Simulation summary

rev-vdW-DF2//r2SCAN+rVV10 run on MgCp2 adsorbed on Si(100)-(2×1), with one OH and one H on each dimer, and every OH on the same side of the row, adsorbed without dissociation, 0.85/nm² (remark: not checked against measurements) finished: binding energy to the surface (negative if bound) = -0.62 eV
HSE06-D3(BJ)//r2SCAN+rVV10 run on pristine wurtzite ZnO(10-10), reaction Zn* + 2 HCl(g) + en(g) → Zn vacancy holding 2 H + ZnCl2(en)(g) (en = ethylenediamine) at a top Zn atom (originally bonded to 3 O), lateral cell area of 1.34 nm² (remark: not checked against measurements) finished: ΔE_rxn per atom removed (overall reaction) = -2.87 eV
harmonic transition-state theory on optB88-vdW//rev-vdW-DF2 run on decomposition of adsorbed Mo(C2H5)F to adsorbed MoF and adsorbed C2H5 on the Mo(110) surface (remark: the same calculation in rev-vdW-DF2 missed its lab check on barriers) finished: log10 k_fwd (s⁻¹) at 200 °C = 6.6, log10 k_fwd (s⁻¹) at 300 °C = 7.7, log10 k_fwd (s⁻¹) at 400 °C = 8.5, log10 of the reverse reaction rate per site in s⁻¹ at unit coverages and 300 °C = 8.2
r2SCAN+rVV10//rev-vdW-DF2 run on the reaction SiCl2CH3* → CH3* + SiCl2* on Ru/Si-terminated CsCl-type RuSi(110) (remark: the same calculation in rev-vdW-DF2 missed its lab check) finished: transition-state energy relative to the adsorbed reactant = 1.22 eV
r2SCAN+rVV10 run on (2×2)-O/Ru(0001) (0.25 ML, hcp hollow), surface O atom (bonded to 3 Ru, and to Si of the adsorbate; 0.4 Å above the adsorbate-free surface's top heavy atom) beside reacted SiMe3Cl (split into C3H9Si (on O) and Cl (on Ru)), 0.99 nm⁻² coverage (remark: other products may be lower) finished: min. O-Ru bond distance = 2.17 Å, largest bonded O–Ru distance = 2.18 Å, surface–adsorbate O–Si bond length = 1.69 Å
RPBE//r2SCAN+rVV10 run on GaF3(01-12) at its fivefold site, reaction GaCl2* + F* + SiCl4(g) → GaCl3* + SiFCl3(g) at a top Ga atom (originally bonded to 5 F), 2.01 nm² cell (remark: not checked against measurements; a state may be metastable) finished: reaction energy of the ligand uptake step = -0.61 eV
rev-vdW-DF2//r2SCAN+rVV10 run on amorphous TiO2 with 4.1 OH/nm², reaction [C4H9S]* + Ti(NMe2)4 → NMe2* + [C4H9S]Ti(NMe2)3 (Ti(NMe2)4 = tetrakis(dimethylamido)titanium) at a full inhibitor layer of butanethiol (bound by BuSH + OH* → C4H9S* + H2O; 2.7 per nm²), less one molecule per cell,, lateral cell area: 1.46 nm² (remark: not checked against measurements; one patch of a glass that a learned potential made) finished: net reaction energy with reactants and products at infinite separation = 0.07 eV
B2GP-PLYP-D3(BJ)//ωB97X-D3(BJ) run on gaseous HfCl, name: hafnium monochloride (remark: not checked against measurements; includes a large, rough spin-orbit shift; spin-contaminated) finished: VIE = 7.09 eV, adiabatic ionization potential = 6.97 eV, adiabatic electron affinity = 0.36 eV, anion vertical electron detachment energy (VEDE) = 0.48 eV
DD-PBE0 on HSE06 geometries run on InGaZnO4 (P2/m), Li on Zn's site next to N on O's site, Ga and Zn ordered in rows, charge +3, spin 1/2, on the O site with 2 Ga and 2 Zn at a mean 1.99 Å, about C1 symmetry, nucleus: Ga with 5 O at 1.86 to 2.12 Å, 3.25 Å from the atom with the most spin (remark: the isotropic part lacks core polarization) finished: gallium-69 contact hyperfine constant = 27.1 MHz, anisotropic part (A∥ − a_iso)/2 of the ⁶⁹Ga hyperfine interaction = 2.94 MHz
r2SCAN on HSE06 geometries run on beta-Ga2O3 (C2/m), interstitial O, charge +1, spin 1/2, about C1 symmetry, nucleus: Ga with 6 O at 1.92 to 2.06 Å, 2.94 Å from the atom with the most spin finished: ⁶⁹Ga quadrupole coupling constant = -10.9 MHz, net unpaired spin inside the atomic Voronoi polyhedron = -0.003 electrons
LAK on r2SCAN geometries run on amorphous In-Ga-Zn-O (In:Ga:Zn = 1:3:6), O atom (bonded to 1 Ga and 2 Zn at 1.81 to 1.94 Å), defect-free, melt-quenched sample 4 (remark: such values missed their lab check; a learned potential made the glass) finished: ¹⁷O quadrupole coupling constant (C_Q) = 3.78 MHz
r2SCAN+rVV10//rev-vdW-DF2 run on SiF adsorbed on Si-terminated C54-TiSi2(111) (remark: the same calculation in rev-vdW-DF2 missed its lab check) finished: formation energy E_f with respect to gaseous HF, SiH4 and H2 = -1.14 eV
r2SCAN+rVV10 run on vacuum-separated ZrO2 (001) slab containing 6 cation planes and constructed from the non-centrosymmetric orthorhombic structure (space group Pca2_1), polar axis c, with 1 × (3 O replaced by 2 N) on each face per 27 Å² cell, faces named by its polarization as cut (remark: not checked against measurements; the film left that phase as it relaxed, and what it became depends on the search) finished: mean Bader charge of the cations in cation layer 1 from the face the polarization points toward = 2.49 e, mean Bader charge of the cations in cation layer 2 from the face the polarization points toward = 2.53 e, mean Bader charge of the cations in cation layer 3 from the face the polarization points toward = 2.67 e, mean Bader charge of the cations in cation layer 4 from the face the polarization points toward = 2.63 e, mean Bader charge of the cations in cation layer 5 from the face the polarization points toward = 2.55 e, mean Bader charge of the cations in cation layer 6 from the face the polarization points toward = 2.53 e
PBEsol + Boltzmann transport with a constant relaxation time run on SrZn5 (P6/mmm, hexagonal), geometry optimized at the r²SCAN level (remark: the same calculation in r2SCAN missed its lab check on Hall coefficients for a constant mean free path) finished: ordinary R_H (B ∥ a, B → 0, 295 K) = 0.129 ×10⁻¹⁰ m³/C, ordinary weak-field Hall coefficient at 295 K with the field along the c axis (negative for electron-like carriers) = 0.855 ×10⁻¹⁰ m³/C, orientation-averaged normal Hall coefficient at 295 K (low field, negative for n-type conduction) = 0.371 ×10⁻¹⁰ m³/C
ωB97M-V//PBE0-D3(BJ) run on the gas-phase reaction [Y(OEt)3]2 → 2 Y(OEt)3 (remark: not checked against measurements) finished: ΔH_298K of dissociation = 273.4 kJ/mol, ΔG_r at 298 K and 1 bar = 194 kJ/mol, ΔG_r at 500 K and 1 bar = 138 kJ/mol, ΔG_r at 700 K and 1 bar = 83 kJ/mol
r2SCAN+rVV10 run on α-cristobalite SiO2(101) with 2.4 OSiMe3 and 2.4 OH per nm², etch step (*O)Si(CH3)3 + HF(g) + H2O(g) → (*O)SiF(CH3)2 + CH4(g) + H2O(g) (HF replacing CH3, with H2O as the proton's relay), 1.63 nm² cell finished: Si-F separation at the saddle point (bond formed in the reaction) = 1.81 Å, O-H separation at the saddle point (bond formed in the reaction) = 1.00 Å, C-H separation at the saddle point (bond formed in the reaction) = 1.40 Å, interatomic F-H distance in the activated complex (bond cleaved by the reaction) = 1.63 Å, interatomic O-H distance in the activated complex (bond cleaved by the reaction) = 1.23 Å, interatomic Si-C distance in the activated complex (bond cleaved by the reaction) = 2.01 Å
r2SCAN+rVV10 run on bare W(110) surface, reaction [C2H3O2]* + Hf(NO3)4 → NO3* + [C2H3O2]Hf(NO3)3* at a full inhibitor layer of acetic acid (bound by AcOH → C2H3O2* + ½ H2; 7.4 per nm²), lateral cell area: 1.48 nm² (remark: not checked against measurements; from a constrained structure, not a true saddle; the adsorbed precursor is ionized, so this holds only at about one per cell) finished: E_TS − E_IS, with the adsorbed state as initial state (IS) = 4.28 eV
unimolecular rate theory on ωB97M-V//PBE0-D3(BJ) run on gaseous cyclo[C(CH2CH3)(SiH3)CHCHCHCH], 10 Pa in N2 diluent (100 Pa) (remark: this method missed its lab check on main-group rates; faster routes may be missing) finished: upper-limit log10 k_tot (k_tot in s⁻¹), single-step unimolecular dissociation, all channels, 100 °C = -20.0, upper-limit log10 k_tot (k_tot in s⁻¹), single-step unimolecular dissociation, all channels, 200 °C = -11.5, upper-limit log10 k_tot (k_tot in s⁻¹), single-step unimolecular dissociation, all channels, 300 °C = -5.9, upper-limit log10 k_tot (k_tot in s⁻¹), single-step unimolecular dissociation, all channels, 400 °C = -1.9, lower bound on the temperature at which the total one-step unimolecular decomposition rate reaches 0.01 s⁻¹ = 395 °C
HSE06 run on interstitial-type O defect near the boundary of non-crystalline Al2O3 on non-crystalline InGa3Zn2O8, 1.2 Å into the amorphous Al2O3 from interface 2, bonded to 1 Ga + 1 O + 1 Zn at charge +2, bonded to 2 Al + 1 Zn at charge -2 (remark: one site in one model; the glass itself may hold the carrier; its depth differs with its charge; this method missed its lab check; includes rebonding) finished: mass-weighted displacement ΔQ between charge states +2 and +1 = 7.5 amu^½ Å
PBE0-D3(BJ)//ωB97X-D3(BJ) run on gas-phase dissociation MoF5(NHtBu) → MoF4(NHtBu) + F (remark: not checked against measurements) finished: bond dissociation energy at 0 K = 3.13 eV
HSE06 run on intralayer S interstitial in freestanding monolayer 2H-WS2 under 2% biaxial compressive strain (remark: the same atoms are lower as another defect; such values missed their lab check) finished: transition level ε(+/2+) measured from the VBM = -0.23 eV, transition level ε(+/2+) measured down from the CBM = 2.78 eV, charge-state transition energy E(+2/+1) on the absolute vacuum scale = -6.26 eV, transition level ε(0/+) measured from the VBM = 0.54 eV, transition level ε(0/+) measured down from the CBM = 2.02 eV, charge-state transition energy E(+1/0) on the absolute vacuum scale = -5.50 eV
CCSD(T) with measured sublimation enthalpies and rev-vdW-DF2's formation energy of the solid run on reaction 2 Ni(dmap)2(g) + 2 SiHCl3(g) → Ni2Si(s) + 4 CH3N(CH3)CH2C(CH3)O(g) + SiCl4(g) + 2 H2(g) + 2 HCl(g), dmap: 1-dimethylamino-2-propoxide finished: enthalpy change of the reaction at 298 K = 2.65 eV
r2SCAN-D4//ωB97X-D3(BJ) run on MoOCl3 + CH3 → MoOCl2 + CH3Cl (abstraction, gas phase) (remark: the same calculation in ωB97M-V missed its lab check on transition metals' reaction enthalpies) finished: enthalpy of reaction at 298 K = 10.6 kJ/mol
transition-state theory on rev-vdW-DF2//r2SCAN+rVV10 run on amorphous Si3N4 surface with 4.3 NH2 nm⁻² and 4.3 NH nm⁻², reaction N-H* + MoO2Cl2 → N-MoO2Cl* + HCl at a full inhibitor layer of benzotriazole (bound by benzotriazole + NH2* → C6H4N3* + NH3; 3.4 per nm²), less one molecule per cell,, supercell area 1.16 nm², p_gas = 10 Pa (remark: not checked against measurements; its edge-sharing tetrahedra may be unusually reactive; one patch of a glass that a learned potential made; the slab has a lower form; with estimated vibrations) finished: log10 of the net turnover frequency in s⁻¹ at 250 °C, neglecting competing reactions = -5.7, log10 of the net turnover frequency in s⁻¹ at 400 °C, neglecting competing reactions = -4.5, log10 of the net turnover frequency in s⁻¹ at 550 °C, neglecting competing reactions = -3.7
LAK on r2SCAN geometries run on amorphous In-Ga-Zn oxide (In:Ga:Zn = 4:2:3), O atom (bonded to 1 Ga and 2 Zn; 3.77 Å from the defect) at interstitial H (charge +1; as a hydroxyl; nearest metals In at 2.6 Å, In at 2.7 Å, Zn at 2.9 Å, In at 3.2 Å and In at 3.3 Å) (remark: such values missed their lab check; a learned potential made the glass) finished: ¹⁷O quadrupole coupling constant (C_Q) = 4.06 MHz
scalar-relativistic LDA run on pair of neutral S and Ag atoms in vacuum, ΔE = E_pair − ΣE_atom, lowest electronic state identified (remark: not checked against measurements) finished: potential energy of interaction with the atoms 0.25 Å apart = 8035.4 eV, potential energy of interaction with the atoms 0.3 Å apart = 5337.5 eV, potential energy of interaction with the atoms 0.35 Å apart = 3700.8 eV, potential energy of interaction with the atoms 0.4 Å apart = 2586.2 eV, potential energy of interaction with the atoms 0.45 Å apart = 1852.9 eV, potential energy of interaction with the atoms 0.5 Å apart = 1363.6 eV
LAK on r2SCAN geometries run on glassy In2O3, O atom (bonded to 3 In; 3.45 Å from the defect) at an O vacancy holding two H (charge +2; as one H on metal and a hydroxyl; the missing O was bonded to 4 In; nearest metals In at 2.1 Å, In at 2.5 Å, In at 2.8 Å, In at 2.9 Å and In at 3.5 Å) (remark: such values missed their lab check; a learned potential made the glass) finished: ¹⁷O quadrupole coupling constant (C_Q) = 4.50 MHz
r2SCAN-D4//ωB97X-D3(BJ) run on gas-phase EI fragmentation pathway SnCl3(OH) + e⁻ → SnCl2(OH) + Cl⁺ + 2e⁻ (remark: not checked against measurements) finished: reaction threshold energy from thermochemistry at 0 K = 16.53 eV
r2SCAN with HSE06 band edges run on cubic gallium arsenide, substitutional H impurity at the As site (remark: spin-orbit coupling matters here, and is left out) finished: transition level ε(0/2+) measured from the VBM = 0.49 eV, transition level ε(0/2+) measured down from the CBM = 0.87 eV, transition level ε(2−/0) measured from the VBM = 1.02 eV, transition level ε(2−/0) measured down from the CBM = 0.33 eV
HISS run on wurtzite AlN (P63mc), Sn on Al's site, net spin 0 μB at charge +1 and 1 μB at charge 0 (remark: one charge is never the lowest (negative U); from an extrapolated curve; such barriers missed their lab check, and real ones can be far lower) finished: classical thermal barrier for electron capture from the 1D configuration-coordinate model, starting charge state +1 = 0.02 eV
RPBE//r2SCAN+rVV10 run on clean GaN(0001) with N adatoms, strained by +1.5% in its plane, reaction 2 N (adatoms) → N2(g) (desorption of a group V dimer) at two adatoms in neighbouring hollows (bare N and bare N), not counting the cost of moving one adatom there from the 2×2 pattern, 1.08 nm² cell (remark: not checked against measurements; a spin crossing wasn't calculated; its electronic state is in doubt) finished: activation energy barrier (E_a) = 2.50 eV
HSE06 run on substitutional Cl on the O site in amorphous In-Zn-O (In:Zn = 5:1), O site originally coordinated by Zn (1.93 Å) and two In (2.10, 2.14 Å), E_F at the CBM, referenced to ½Cl2 and ½O2 (remark: a learned potential made the glass; not checked against measurements; one site in one model; includes a lasting rearrangement of the glass) finished: formation energy of the defect in the -1 charge state = 3.34 eV